Crystal  System  Theory  Remark  Mo 3d5/2 core-electron binding energy (CEBE) from E_F on a scale anchored to one measured line [eV]  Molybdenum 3d5/2 core-electron binding energy shift (ΔCEBE) from the same level in the substrate [eV]
0.5 ML O(3-fold hollow)/Mo(110)-(2×1)  surface Mo atom (bonded to O and 10 Mo, and to C of the adsorbate; 1.0 Å below the adsorbate-free surface's top heavy atom) beside reacted InMe3 (split into CH3In (on Mo) and 2 × CH3 (on Mo)), surface coverage 0.89 nm⁻²  PBEsol ΔSCF on r²SCAN+rVV10 geometries  its lab check passed, but had no case like this; other products may be lower  228.09  0.20